- Y3Pd8Au (Cm, No. 8): r²SCAN length of lattice vector a 9.256 Å, lattice parameter b 5.342 Å, unit-cell edge length c 9.335 Å